First-principles data

compound; case; functional; remark; adsorption energy, negative when adsorption is favourable [eV]
tBuNH2 adsorbed on TiN(111), with a full layer of NH in the places of the next N; coverage 1.08 per nm², intact; vdW-DF2; "not checked against measurements; an idealized termination"; -0.39